Simulation summary

NaSnGaF<sub>6</sub> [P312]; PET-MAD-S 1.6 (machine-learned potential); bulk modulus 57 GPa
L12 Pd<sub>3</sub>Cu; DFT-HSE06; bulk modulus 165 GPa
LaAg<sub>4</sub>Zn [Cmmm]; DFT-PBEsol; bulk modulus 91 GPa
Au<sub>3</sub>ZnAl<sub>2</sub> [P4/mmm]; MACE-MPA-0 (machine-learned potential); bulk modulus 116 GPa
Li2CdSiSe4 [I-4]; PET-OMat-S+D3(BJ) (machine-learned potential); bulk modulus 39 GPa
Hf<sub>4</sub>Ti<sub>4</sub>BiAsSb<sub>2</sub> [Amm2]; DFT-PBEsol; bulk modulus 131 GPa
VAg<sub>4</sub> [C2/m]; DFT-PBEsol; bulk modulus 120 GPa
YFeOSe<sub>2</sub> [C2/m]; SevenNet-0 (machine-learned potential); bulk modulus 90 GPa
SnCdHgZnS<sub>4</sub> [Pm]; DFT-r2SCAN; bulk modulus 21 GPa
Ta4Pt3 [P6/mmm]; EAM (force field); bulk modulus 183 GPa
LiCuC2 [P4/mmm]; DFT-PBEsol; bulk modulus 56 GPa
In<sub>4</sub>NSb<sub>2</sub>As [Pm]; DFT-PBEsol; bulk modulus 55 GPa